Calculated properties

Crystal & Symmetry & Theory & Elastic constant (C45) [GPa] & Elastic constant (C46) [GPa] & Elastic constant (C56) [GPa] \\
\hline
C₁₀H₂₄Cl₄CuN₄S₂ & P-1, no. 2 & r2SCAN+rVV10 & -0.4 & 3.2 & 2.1 \\